First-principles data

[r²SCAN] CdNi4Tm(111) (space group F-43m, #216), outermost layer Cd, subsurface Ni: work function = 4.4 eV
[r²SCAN] Ni3Ta2S8(100) (space group Pbam, #55), outermost layer S, subsurface Ni, S, S, Ta and S: surface formation energy = 0.2 J/m2
[r²SCAN] InSbP4O14(100) (space group Pna2_1, #33), outermost layer O, subsurface O, a half-occupied layer of O and O: surface formation energy = 0.9 J/m2
[HSE] MgTa2N4 (space group Cmcm), (100) surface, ending in 0.5 N (out of MgTa2N4) over MgTa2N3.5 (out of MgTa2N4) and MgTa2N4, from the bulk band edges: ionization energy = 6.7 eV
[r²SCAN with HSE06 band edges] orthorhombic BeSiN2 (space group Pna21), interstitial Be (remark: further charges may be stable): zero-phonon line energy E_ZPL for capture of a hole by the defect with charge +1 = 4.03 eV, Franck–Condon shift for hole capture at charge +1 = 1.30 eV, emission peak energy for radiative hole capture in charge state +1 = 2.73 eV, luminescence band width at 300 K for capture of a hole by the defect with charge +1 = 0.85 eV
[PBE0] monoclinic zirconia (space group P2_1/c, #14), Ta dopant on a Zr site next to a Sc dopant on a Zr site: binding energy (positive if bound) for Sc_Zr[0] + Ta_Zr[+] ⇌ (Sc_Zr-Ta_Zr)[+] = 0.04 eV, binding energy (positive if bound) for Sc_Zr[-] + Ta_Zr[+] ⇌ (Sc_Zr-Ta_Zr)[0] = 0.24 eV, binding energy (positive if bound) for Sc_Zr[-] + Ta_Zr[0] ⇌ (Sc_Zr-Ta_Zr)[-] = 0.04 eV
[r²SCAN] Ti3Zn2O8(100) (space group P4_332, #212), outermost layer Zn, subsurface TiO4: surface formation energy = 1.0 J/m2
[r²SCAN] ullmannite nickel antimony sulfide(210), outermost layer 2 S, subsurface Ni: work function = 4.9 eV